DFT results

## Cd3Hg3S2Se4 [P1]
Stillinger-Weber (force field) results
isotropic aggregate VS: 1.990 km/s
Debye temperature from elastic wave velocities: 220.7 K